compound	symmetry	case	functional	IP [eV]
tetragonal MnGeO4	I41md	(100) slab	r2SCAN+U	7.5
orthorhombic Ca2SnS4	Pmn21	(010) slab	r2SCAN+rVV10	5.5
monoclinic CaBe(CO3)2	Pc	(010) slab	DFT-r2SCAN	6.7
cubic CdGa6GeAs8	F-43m	(110) slab	DFT-r2SCAN	4.8